We ran PBEsol on a Ti atom occupying a Mo lattice site (Ti<sub>Mo</sub>) (site 1 of 4) in Mo<sub>2</sub>Ru<sub>3</sub>Co<sub>2</sub> [#156] (x_Ti = 8.33%) and found that its density of states within about 0.4 eV of the Fermi energy is 1.080 states/eV per atom, its spin polarization P close to the Fermi level is -5.55 %, its total magnetization of the cell is 11.68 μB and its maximum site-projected spin moment is 1.506 μB.

We ran r2SCAN on P substituting for O in Mg2VO4 [Fd-3m] (1 in 16) and found that its density of states within about 0.4 eV of the Fermi energy is 0.206 states/eV per atom, its spin polarization P close to the Fermi level is 99.69 %, its total magnetization of the cell is 3 μB and its maximum site-projected spin moment is 1.145 μB.